Calculated properties

crystal & space group & case & method & remark & l = 1 component of the spin population in the atom's PAW sphere [electrons] \\
\hline
orthorhombic Hf1 O2 & Pca21 & N_O-H_i complex, charge +1, spin 1/2, on the O site with 3 Hf at a mean 2.10 Å, about C1 symmetry, nucleus: O with 3 Hf at 2.08 to 2.18 Å, 1 H at 2.31 Å and 1 N at 2.37 Å, 2.37 Å from the atom with the most spin & HSE06 & this charge is never the stable one; the electron may be partly the host's own & 0.188 \\
cubic Y2O3 & - & F_O-N_O complex, charge +1, spin 1/2, about C1 symmetry, nucleus: O with 4 Y at 2.26 to 2.30 Å, 2.95 Å from the atom with the most spin & HSE06 & - & 0.017 \\